Simulation summary

[RPBE//rev-vdW-DF2] reaction Ir(CH2CHCHCH2)(Cp)* → Ir(CH2CHCHCH2)* + (Cp)* on Ir(211) precovered with 1.6 (Cp) per nm², 1.82 nm² cell (remark: the barrier may be too high, as the path starts above the reactants' lowest state; the clean surface was searched harder than the layer; DFT didn't follow the whole path; the clean surface's value is doubtful; it binds differently on the clean surface): change in apparent activation energy relative to the clean surface, both measured from the gas phase = 2.86 eV